First-principles data

BaCd2Sb2 (P-3m1), neutral Sb monovacancy (V_{Sb}), 30-atom cell
functional: DFT (PBEsol)
electronic density of states near the Fermi level (within about 0.4 eV): 0.137 states/eV per atom

Ta2NbWMo2 (010) (Cmm2), 9.2 Å film
functional: r2SCAN+D3(BJ)
work function Φ: 4.7 eV

HfZr2N3 (001) (I4/mmm), 13.7 Å film
functional: WC
remark: doubtful: it includes the strain energy of another functional's geometry
surface energy per unit area: 1.7 J/m^2

Nb2Se3 (010) (P21/m), 5.2 Å film
functional: DFT (r2SCAN)
calculated Eg (direct): 0.415 eV

MoGeSi (110) (I4mm), 6.9 Å film
functional: DFT (PBE)
electronic density of states near the Fermi level (within about 0.2 eV): 0.693 states/eV per atom

wurtzite GaN (10-10) (P63mc), 11.0 Å film
functional: HSE06@PBE
calculated Eg (direct): 2.824 eV
experiment: bulk GaN (hexagonal, P63mc): band gap = 3.4 eV

InAl3P4 (P3m1)
functional: DFT (PBE)
enthalpy of formation: -0.5 eV per atom

TaNb3N4 (Imm2)
functional: DFT (PBEsol)
enthalpy of formation: -1.3 eV per atom

Bi2OS2, neutral O vacancy in a sheet, 20-atom cell, from the pure elements
functional: DFT (r2SCAN)
energy of formation: 3.7 eV

ZrCl3 (P63/mcm), under +1.6% of biaxial strain in the (0001) plane
functional: DFT (LDA)
remark: doubtful: the k-points may have missed a band edge, or a crossing of bands
electronic density of states near the Fermi level (within about 0.4 eV): 0.584 states/eV per atom

ZrMoN2 (P-6m2), B dopant on a N site (B_{N}), 1 in 18
functional: DFT (PBEsol)
electronic density of states near the Fermi level (within about 0.4 eV): 0.520 states/eV per atom

Sn2S3Se (Cm), 2D sheet, 1 layer
functional: PBE+D3(BJ)
remark: doubtful
IP: 6.2 eV

Li2AgIn (110) (F-43m), 6.9 Å film
functional: DFT (PBEsol)
electronic density of states near the Fermi level (within about 0.2 eV): 0.441 states/eV per atom

rocksalt NaCl (110) (Fm-3m), 7.9 Å film
functional: PBE+D3
IP: 6.3 eV
experiment: NaCl (Fm-3m): ionisation energy = 9 eV

WMoTe4 (Pmma), 2D sheet, 2 layers
functional: DFT (r2SCAN)
IP: 4.9 eV

Ni2GeSi (P21/m)
functional: PBE+rVV10L
calculated band gap Eg: 0.0 eV